[r2SCAN ΔSCF on r2SCAN+rVV10 geometries] bare monoclinic HfO2(001), N atom (in C10H30N5Ta; bonded to 2 C and Ta, and to Hf of the surface; N-C 1.48 Å, N-Ta 2.70 Å, N-surface Hf 2.25 Å) of reacted Ta(NMe2)5 (split into C8H24N4Ta (on Hf and O) and C2H6N (on Hf)), coverage 0.95 per nm² (remark: not checked against measurements; the surface is metastable, as it has a lower form; includes a rearrangement of the slab; other products may be lower): nitrogen 1s core-level binding-energy shift relative to N bonded to 2 C and Ta in gaseous Ta[N(CH3)2]5, mean of 5 atoms of this kind = 0.01 eV, initial-state contribution to the N 1s core-level binding-energy shift relative to N bonded to 2 C and Ta in gaseous Ta(NMe2)5, averaged over 5 such atoms = 1.09 eV, relaxation contribution to the N 1s BE shift relative to N bonded to 2 C and Ta in the free Ta(NMe2)5 molecule, a mean over 5 such atoms = -1.08 eV
[PBEsol ΔSCF on r2SCAN+rVV10 geometries] hydroxylated alpha-phase Al2O3 (0001) with 15.3 × 10¹⁴ bridging OH groups per cm², N atom (in C8H17Cu2N2; bonded to 2 C and Cu; one of 2 alike) of the adsorbed product of the step O-H* + [Cu(iPr-amd)]2 → O-Cu2(iPr-amd)* + HiPr-amd (iPr-amd = N,N'-diisopropylacetamidinato), adsorbed at a surface density of 0.73 × 10¹⁴ per cm² (remark: not checked against measurements; the product may have lower forms): core-level N 1s binding-energy shift (relative to N bonded to 2 C and Cu in gaseous [Cu(iPr-amd)]2) = -0.58 eV
[HSE06 ΔSCF] Si3N4/GaN stack with interfaces on the polar GaN faces, N atom (bonded to 4 Ga at 1.94 to 1.99 Å; 3.1 Å from the defect's centre; 6.0 Å into the GaN from the interface at the N face (000-1) of GaN) at an N vacancy (charge 0; spin moment 1 μB; 6.0 Å into the GaN from the interface at the N face (000-1) of GaN) in a stack (remark: atoms' shifts narrowly missed their lab check; one small model of the interface; the mean of any spin-split line): ΔBE(N 1s) vs. the interior average of defect-free GaN = 0.00 eV